DFT results

* (10-10) Mg2FeGa3 surface (P63/mmc, hexagonal), slab thickness = 9.0 Å: DFT-r2SCAN net spin moment 0.4 μB/atom